Calculated properties

SiO2(101) (α-cristobalite, 4.9 single silanols/nm²), band of the O-H stretch of OH bonded to Si (one mode per cell) at the reacting site before the step O-SiMe3* + SiH2Cl2 → O-SiH2Cl* + SiMe3Cl (earlier: SiMe3(NMe2) binds at O-H and loses NMe2 as HNMe2), 1.6 nm² cell; r²SCAN+rVV10 (remark: not checked against measurements); infrared intensity (per cell, field normal to the surface) 29 km/mol
amorphous InGaZnO4 with 6.9 OH per nm², band of the rock of CH3 bonded to C (mixed with the twist of CH2 bonded to C and Zn; the higher in wavenumber of 2 such; one mode per cell) at the reacting site before the step O-H* + O-ZnEt* → (O)2Zn* + C2H6 (earlier: ZnEt2 binds at O-H and loses Et as C2H6), 1.2 nm² cell; PBEsol (remark: not checked against measurements; one small patch, and a learned potential made the glass); infrared intensity (per cell, field normal to the surface) 0.0 km/mol
(2×1)-reconstructed Si(100) surface with each dimer atom capped by a single H, band of the rock of CH3 bonded to C (mixed with the C-C stretch of CH3 bonded to C; the 3rd highest in wavenumber of 5 such; 5 modes per cell) at the reacting site after the step Si-H* + Mo(NtBu)2(NMe2)2 → Si-Mo(NtBu)2(NMe2)* + HNMe2, 1.2 nm² cell; PBEsol (remark: not checked against measurements; the product may have lower forms); infrared intensity (per cell, field normal to the surface) 0.3 km/mol
bare Al(111) surface, band of the antisymmetric deformation of CH3 bonded to N (mixed with the umbrella of CH3 bonded to N; 15 modes per cell) at the reacting site after the step Hf(NMe2)4 → Hf(NMe2)3* + NMe2*, 1.1 nm² cell; r²SCAN+rVV10 (remark: not checked against measurements; the product may have lower forms); infrared intensity (per cell, field normal to the surface) 12 km/mol
β-Si3N4(0001) with 6.0 NH2 and 6.0 NH per nm², band of the rock of CH3 bonded to N (mixed with the antisymmetric deformation of CH3 bonded to N; the highest in wavenumber of 3 such; one mode per cell) at the reacting site after the step N-H* + Mo(NtBu)2(NMe2)2 → N-Mo(NtBu)2(NMe2)* + HNMe2, 1.5 nm² cell; PBEsol (remark: not checked against measurements; the product may have lower forms); infrared intensity (per cell, field normal to the surface) 0.6 km/mol
α-Al2O3(0001) (hydroxylated, bridging OH: 15.3 nm⁻²), band of the bend of CH bonded to two C (mixed with the C-C stretch of CH bonded to two C; the 4th highest in wavenumber of 9 such; one mode per cell) at the reacting site after the step O-H* + SiPh(OMe)3 → O-SiPh(OMe)2* + MeOH, 1.4 nm² cell; r²SCAN+rVV10 (remark: not checked against measurements; the product may have lower forms); infrared intensity (per cell, field normal to the surface) 4.2 km/mol
bare Mo(110) surface, band of the symmetric Mo-C stretch of C bonded to three Mo, O and Ru (mixed with the antisymmetric Ru-C stretch of C bonded to three Mo, O and Ru; the lower in wavenumber of 2 such; one mode per cell) at the reacting site after the step Ru(dmbd)(CO)3 → Ru(dmbd)(CO)2* + CO* (dmbd = 2,3-dimethylbutadiene), 1.1 nm² cell; PBEsol (remark: not checked against measurements; the product may have lower forms); infrared intensity (per cell, field normal to the surface) 0.9 km/mol
(NH2 + H)/AlN(10-10) at full coverage (one NH2 atop each surface Al, one H atop each surface N), band of the rock of CH3 bonded to N (the 2nd highest in wavenumber of 3 such; 3 modes per cell) at the reacting site after the step N-H* + Hf(NMe2)4 → N-Hf(NMe2)3* + HNMe2, 0.9 nm² cell; PBEsol (remark: not checked against measurements; the product may have lower forms); infrared intensity (per cell, field normal to the surface) 6.8 km/mol
clean Si0.25Ge0.75(001)-2×1 slab, band of the Si-H stretch of SiH bonded to two Ge and Si (one mode per cell) at the reacting site after the step SiH3CH3(g) → SiH2CH3* + H* (at the two atoms of one dimer (bare Si and bare Si)), 2.5 nm² cell; rev-vdW-DF2 (remark: not checked against measurements; the product may have lower forms); infrared intensity (per cell, field normal to the surface) 14 km/mol
W(110), with half a layer of O in threefold hollows (2×1), band of the symmetric Si-C stretch of CH3 bonded to Si (one mode per cell) at the reacting site after the step SiMe3(NMe2) → SiMe3* + NMe2*, 1.1 nm² cell; r²SCAN+rVV10 (remark: not checked against measurements; the product may have lower forms); infrared intensity (per cell, field normal to the surface) 0.4 km/mol
bare Ru(0001), band of the symmetric W-F stretch of F bonded to Ru and W (one mode per cell) at the reacting site after the step WF5* → WF4* + F* (earlier: WF6 dissociates at its bond to F), 1.0 nm² cell; rev-vdW-DF2 (remark: not checked against measurements; the product may have lower forms); infrared intensity (per cell, field normal to the surface) 1.4 km/mol
bare hexagonal La2O3(0001), band of the antisymmetric La-O stretch of O bonded to three La and Si (2 modes per cell) at the reacting site after the step SiMe3(NMe2) → SiMe3* + NMe2*, 1.2 nm² cell; PBEsol (remark: not checked against measurements; the product may have lower forms; less sure, as it couples to atoms that were held); infrared intensity (per cell, field normal to the surface) 0.6 km/mol
bare Rh(111) surface, band of the C-H stretch of CH3 bonded to N (the higher in wavenumber of 2 such; 2 modes per cell) at the reacting site after the step SiMe3(NMe2) → SiMe3* + NMe2*, 1.0 nm² cell; rev-vdW-DF2 (remark: not checked against measurements; the product may have lower forms); infrared intensity (per cell, field normal to the surface) 26 km/mol
bare Ge(100), with buckled dimers (p(2×2)), band of the Ge-N stretch of N bonded to two C and Ge (the higher in wavenumber of 2 such; one mode per cell) at the reacting site after the step Hf(NEtMe)4 → Hf(NEtMe)3* + NEtMe*, 1.3 nm² cell; r²SCAN+rVV10 (remark: not checked against measurements; the product may have lower forms); infrared intensity (per cell, field normal to the surface) 2.3 km/mol
(001) facet of monoclinic HfO2 hydroxylated to 7.6 bridging OH sites per nm², band of the antisymmetric Hf-O stretch of OH bonded to two Hf (mixed with the bend of OH bonded to two Hf; one mode per cell) at the reacting site after the step O-H* + (O)2HfCl2* → (O)3HfCl* + HCl (earlier: HfCl4 binds at O-H and loses Cl as HCl, then the grafted group loses Cl as HCl to another O-H; one surface proton had also moved), 1.1 nm² cell; rev-vdW-DF2 (remark: not checked against measurements; the product may have lower forms; less sure, as it couples to atoms that were held); infrared intensity (per cell, field normal to the surface) 7.7 km/mol
bare Ir(111) surface, band of the rock of NH2 bonded to two Ir (2 modes per cell) at the reacting site after the step N2H4 → NH2* + NH2* (N2H4 dissociates at its N-N bond), 1.0 nm² cell; rev-vdW-DF2 (remark: not checked against measurements; the product may have lower forms); infrared intensity (per cell, field normal to the surface) 0.0 km/mol
a-Si2N2O surface (1.7 NH2 nm⁻², 3.4 OH nm⁻², 3.4 NH nm⁻²), band of the O-H stretch of OH bonded to Si (one mode per cell), 1.2 nm² cell; rev-vdW-DF2 (remark: not checked against measurements; one small patch, and a learned potential made the glass); infrared intensity (per cell, field normal to the surface) 3.1 km/mol
Si0.5Ge0.5(100)-(2×1), with one H on each dimer atom, band of the bend of SiH bonded to three Ge (mixed with the bend of SiH bonded to two Ge and Si; 2 modes per cell) at the reacting site before the step Si-H* + Hf(NMe2)4 → Si-Hf(NMe2)3* + HNMe2, 1.2 nm² cell; PBEsol (remark: not checked against measurements; one random arrangement of the alloy); infrared intensity (per cell, field normal to the surface) 0.1 km/mol
GaN(10-10), with one NH2 on each top Ga and one H on each top N, band of the N-H stretch of weakly hydrogen-bonded NH bonded to three Ga (one mode per cell) at the reacting site after the step N-H* + HfCl4 → N-HfCl3* + HCl, 1.0 nm² cell; PBEsol (remark: not checked against measurements; the product may have lower forms; rough, from few k-points); infrared intensity (per cell, summed over both in-plane directions) 88 km/mol
hydrogen-terminated Si-face 4H-SiC(0001) surface (one H on each surface Si), band of the antisymmetric deformation of CH3 bonded to N (mixed with the umbrella of CH3 bonded to N; 12 modes per cell) at the reacting site after the step Si-H* + Hf(NMe2)4 → Si-Hf(NMe2)3* + HNMe2, 1.0 nm² cell; rev-vdW-DF2 (remark: not checked against measurements; the product may have lower forms); infrared intensity (per cell, field normal to the surface) 18 km/mol